DFT results

tetragonal Ca₃Ag₂Al (space group P4/mmm) was studied in PET-OMat-S (machine-learned potential), where its lowest zone-centre optic mode frequency (negative when imaginary) equals 61.55 1/cm.